Computed values

Formula  Symmetry  Functional  Result
HfCuSi  Pnma  r²SCAN  bare Drude plasma energy 3.34 eV; minimum principal-axis bare plasma energy ħω_p,min 2.99 eV; lowest plasmon frequency 18.65 eV; solar absorptance of an opaque sample 49 %; T_lum (film thickness 10 nm) 23 %; width of the hyperbolic frequency range 0.00 eV
VGe2  I4/mcm  r²SCAN  bare Drude plasma energy 3.61 eV; minimum principal-axis bare plasma energy ħω_p,min 3.55 eV; lowest plasmon frequency 18.35 eV; solar absorptance of an opaque sample 43 %; T_lum (film thickness 10 nm) 17 %; width of the hyperbolic frequency range 0.00 eV
Ag-Au compound AgAu5  P-62m  r²SCAN  bare Drude plasma energy 8.28 eV; minimum principal-axis bare plasma energy ħω_p,min 8.16 eV; lowest plasmon frequency 22.39 eV; negative of the ratio of the real to the imaginary part of the permittivity at 633 nm 3.6; solar absorptance of an opaque sample 20 %; T_lum (film thickness 10 nm) 54 %
nickel iron sulfide Ni4FeS4  I-42m  r²SCAN  bare Drude plasma energy 2.98 eV; minimum principal-axis bare plasma energy ħω_p,min 2.87 eV; lowest plasmon frequency 21.44 eV; negative of the ratio of the real to the imaginary part of the permittivity at 633 nm 0.41; solar absorptance of an opaque sample 43 %; T_lum (film thickness 10 nm) 34 %
Hf-Ru-Zn compound HfRu2Zn  P4/mmm  r²SCAN  bare Drude plasma energy 5.68 eV; minimum principal-axis bare plasma energy ħω_p,min 5.36 eV; lowest plasmon frequency 13.38 eV; solar absorptance of an opaque sample 43 %; T_lum (film thickness 10 nm) 29 %; width of the hyperbolic frequency range 0.00 eV
Hf2AgZn  P4mm  r²SCAN  bare Drude plasma energy 3.68 eV; minimum principal-axis bare plasma energy ħω_p,min 3.30 eV; lowest plasmon frequency 13.85 eV; solar absorptance of an opaque sample 42 %; T_lum (film thickness 10 nm) 18 %; width of the hyperbolic frequency range 0.00 eV
yttrium ruthenium aluminum silicide Y2Ru5AlSi2  P4/mbm  r²SCAN  bare Drude plasma energy 3.36 eV; minimum principal-axis bare plasma energy ħω_p,min 2.48 eV; lowest plasmon frequency 19.40 eV; solar absorptance of an opaque sample 51 %; T_lum (film thickness 10 nm) 30 %; width of the hyperbolic frequency range 0.00 eV
ScTi2N2  Immm  r²SCAN  bare Drude plasma energy 3.98 eV; minimum principal-axis bare plasma energy ħω_p,min 3.80 eV; lowest plasmon frequency 6.16 eV; solar absorptance of an opaque sample 50 %; T_lum (film thickness 10 nm) 33 %; width of the hyperbolic frequency range 0.00 eV
Sr-Ni-Zn compound Sr2NiZn2  C2/m  r²SCAN  bare Drude plasma energy 3.26 eV; minimum principal-axis bare plasma energy ħω_p,min 2.66 eV; lowest plasmon frequency 10.41 eV; negative of the ratio of the real to the imaginary part of the permittivity at 633 nm 0.51; solar absorptance of an opaque sample 35 %; T_lum (film thickness 10 nm) 34 %
zirconium niobium carbide ZrNbC2  R-3m  r²SCAN  bare Drude plasma energy 5.69 eV; minimum principal-axis bare plasma energy ħω_p,min 5.57 eV; lowest plasmon frequency 17.10 eV; solar absorptance of an opaque sample 48 %; T_lum (film thickness 10 nm) 49 %; width of the hyperbolic frequency range 0.00 eV
calcium nickel oxide CaNiO3  I4/mcm  r2SCAN+U  bare Drude plasma energy 3.04 eV; minimum principal-axis bare plasma energy ħω_p,min 2.85 eV; lowest plasmon frequency 3.92 eV; transparency window width above the plasmon energy 0.00 eV; negative of the ratio of the real to the imaginary part of the permittivity at 633 nm 0.08; solar absorptance of an opaque sample 53 %
lanthanum rhodium silicide La2RhSi2  C2/m  r²SCAN  bare Drude plasma energy 2.58 eV; minimum principal-axis bare plasma energy ħω_p,min 1.93 eV; lowest plasmon frequency 13.55 eV; solar absorptance of an opaque sample 49 %; T_lum (film thickness 10 nm) 32 %; width of the hyperbolic frequency range 0.00 eV
Mg-Ag compound Mg5Ag2  C2/c  r²SCAN  bare Drude plasma energy 6.27 eV; minimum principal-axis bare plasma energy ħω_p,min 5.93 eV; lowest plasmon frequency 9.78 eV; negative of the ratio of the real to the imaginary part of the permittivity at 633 nm 1.5; solar absorptance of an opaque sample 19 %; T_lum (film thickness 10 nm) 20 %
Zn-Al compound Zn4Al3  P-1  r²SCAN  bare Drude plasma energy 11.32 eV; minimum principal-axis bare plasma energy ħω_p,min 10.72 eV; lowest plasmon frequency 14.19 eV; negative of the ratio of the real to the imaginary part of the permittivity at 633 nm 0.87; solar absorptance of an opaque sample 12 %; T_lum (film thickness 10 nm) 12 %
Y-Pd-Al compound YPd2Al  P63/mmc  r²SCAN  bare Drude plasma energy 5.18 eV; minimum principal-axis bare plasma energy ħω_p,min 4.27 eV; lowest plasmon frequency 13.02 eV; negative of the ratio of the real to the imaginary part of the permittivity at 633 nm 0.97; solar absorptance of an opaque sample 35 %; T_lum (film thickness 10 nm) 54 %
BaTl3  Cmcm  r²SCAN  bare Drude plasma energy 4.34 eV; minimum principal-axis bare plasma energy ħω_p,min 1.69 eV; lowest plasmon frequency 9.38 eV; negative of the ratio of the real to the imaginary part of the permittivity at 633 nm 0.61; solar absorptance of an opaque sample 34 %; T_lum (film thickness 10 nm) 27 %
La-Y-In compound LaY2In  P4/mmm  r²SCAN  bare Drude plasma energy 3.45 eV; minimum principal-axis bare plasma energy ħω_p,min 2.05 eV; lowest plasmon frequency 11.99 eV; solar absorptance of an opaque sample 43 %; T_lum (film thickness 10 nm) 23 %; width of the hyperbolic frequency range 0.00 eV
CuAu  Imma  r²SCAN  bare Drude plasma energy 7.53 eV; minimum principal-axis bare plasma energy ħω_p,min 7.43 eV; negative of the ratio of the real to the imaginary part of the permittivity at 633 nm 1.2; solar absorptance of an opaque sample 22 %; T_lum (film thickness 10 nm) 41 %; width of the hyperbolic frequency range 0.00 eV
Sc-Ru-Sn compound ScRu2Sn2  Pmmn  r²SCAN  bare Drude plasma energy 3.77 eV; minimum principal-axis bare plasma energy ħω_p,min 2.86 eV; lowest plasmon frequency 15.57 eV; solar absorptance of an opaque sample 46 %; T_lum (film thickness 10 nm) 33 %; width of the hyperbolic frequency range 0.00 eV
Ta-Nb-W compound Ta5Nb4W  P4/mmm  r²SCAN  bare Drude plasma energy 7.69 eV; minimum principal-axis bare plasma energy ħω_p,min 6.43 eV; lowest plasmon frequency 22.27 eV; negative of the ratio of the real to the imaginary part of the permittivity at 633 nm 0.20; solar absorptance of an opaque sample 33 %; T_lum (film thickness 10 nm) 31 %
Rh3AuAl4  P4/mmm  r²SCAN  bare Drude plasma energy 5.23 eV; minimum principal-axis bare plasma energy ħω_p,min 5.10 eV; lowest plasmon frequency 19.26 eV; negative of the ratio of the real to the imaginary part of the permittivity at 633 nm 0.52; solar absorptance of an opaque sample 39 %; T_lum (film thickness 10 nm) 35 %
La-Ag compound LaAg2  P6/mmm  r²SCAN  bare Drude plasma energy 4.72 eV; minimum principal-axis bare plasma energy ħω_p,min 3.97 eV; lowest plasmon frequency 4.13 eV; transparency window width above the plasmon energy 0.00 eV; negative of the ratio of the real to the imaginary part of the permittivity at 633 nm 0.94; solar absorptance of an opaque sample 33 %
V-Mo-Fe compound V4MoFe  P4/mmm  r²SCAN  bare Drude plasma energy 4.59 eV; minimum principal-axis bare plasma energy ħω_p,min 2.89 eV; lowest plasmon frequency 12.14 eV; negative of the ratio of the real to the imaginary part of the permittivity at 633 nm 0.06; solar absorptance of an opaque sample 35 %; T_lum (film thickness 10 nm) 15 %
Y-Zn-Al compound YZn11Al  C2/m  r²SCAN  bare Drude plasma energy 5.70 eV; minimum principal-axis bare plasma energy ħω_p,min 5.12 eV; lowest plasmon frequency 12.62 eV; negative of the ratio of the real to the imaginary part of the permittivity at 633 nm 0.08; solar absorptance of an opaque sample 32 %; T_lum (film thickness 10 nm) 9 %